DFT results

| compound | symmetry | system | theory | ρ_res [micro-ohm cm] | residual resistivity per unit defect concentration [μΩ cm per % of sites] |
|---|---|---|---|---|---|
| W | Im-3m | randomly placed Pd atoms on W sites, 12.0 per 100 lattice sites, atoms at rest, averaged over directions | r²SCAN + Kubo-Greenwood on PBEsol geometries | 67.7 | 5.6 |